Simulation summary

According to HSE06 with spin-orbit coupling, Tl6SI4 (P4/mnc) has a minimum direct gap minus fundamental gap from HSE06 with spin-orbit coupling of 0.00 eV and a HSE06 band gap reduction due to spin-orbit coupling of 0.24 eV.

At the r2SCAN+U+rVV10 level, V3SeCl7 (No. 156) shows a current spin polarization along the optimal direction of 0.0 %, a maximum altermagnetic spin splitting of 0.00 eV and an average altermagnetic spin splitting of 0.000 eV.

At the DFT-r2SCAN level, CrAl (Pm-3m) shows a ΔE_f of -0.23 eV atom⁻¹.

At the DFT-r2SCAN level, Ca3PrPd2Hg2 intermetallic (No. 123) (remark: 4f moments left out; the magnetic order is undecided) shows a maximum on-site magnetic moment of 0.20 Bohr magnetons, a magnetisation μ_0M of 0.03 T, an abs((N_↑ − N_↓)/(N_↑ + N_↓)) at E_F of 6 % and an E(lowest non-FM order) − E(FM) of 2 meV per magnetic atom.

According to DFT-r2SCAN, D03 CoFe3 has a ΔE_f of -0.11 eV atom⁻¹.

At the DFT-r2SCAN level, zirconium chromium boride (ZrCrB4) (No. 65) shows a maximum on-site magnetic moment of 1.30 Bohr magnetons, a magnetisation μ_0M of 0.00 T, an abs((N_↑ − N_↓)/(N_↑ + N_↓)) at E_F of 0.0 % and an E(lowest non-FM order) − E(FM) of -27.1 meV per magnetic atom.

According to DFT-r2SCAN, technetium hydride (TcH2) (No. 225) has a theoretical density of 8.24 g/cm³, an E_compound − E_competing phases of 211 meV atom⁻¹, a cohesive energy of the solid of 3.48 eV atom⁻¹ and a total DOS at the Fermi energy of 0.44 per eV per atom.

At the DFT-r2SCAN level, sodium gallium hydride (NaGa2H7) (No. 5) shows a theoretical density of 1.96 g/cm³, an E_compound − E_competing phases of 53 meV atom⁻¹ and a cohesive energy of the solid of 2.36 eV atom⁻¹.

At the DFT-r2SCAN level, NbCo3Rh6 intermetallic (No. 12) shows a cell volume per atom of 13.5 Å3/atom.

According to DFT-PBE, aluminium oxyfluoride (No. 147) has a cell volume per atom of 11.0 Å3/atom.

According to DFT-r2SCAN, ordered Ni3Ga0.5Al0.5 (No. 123) has a cell volume per atom of 11.0 Å3/atom.

According to PBEsol, quasi-harmonic to first order, chalcopyrite SnMgP2 has a PBEsol coefficient of linear thermal expansion (CLTE) at 300 K, averaged over the three axes of 4.0 ppm/K, a mean linear CTE (300–1000 K, PBEsol) of 4.9 ppm/K, a thermodynamic Gruneisen parameter γ_th from PBEsol at T = 300 K of 0.49 and a (∂P/∂T)_V at 300 K from PBEsol of 0.72 MPa/K.

Measurements on BaFeO3 (perovskite type) find a density of 6.303 g/cm³ (X-ray cell volume). At the r2SCAN+U level, barium iron oxide (BaFeO3) (No. 15) shows a theoretical density of 5.92 g/cm³ and an E_compound − E_competing phases of 80 meV atom⁻¹.

At the DFT-PBE level, D022 HfGa3 (I4/mmm) shows a modulus of rigidity (G) of 71 GPa and a Young modulus of 173 GPa.

At the r2SCAN+rVV10 level, Ba2PBr (Fd-3m) shows a calculated band gap of 1.27 eV.

At the r2SCAN+rVV10 level, ordered Cs0.5K0.5TaO3 (No. 123) shows a cell volume per atom of 13.2 Å3/atom.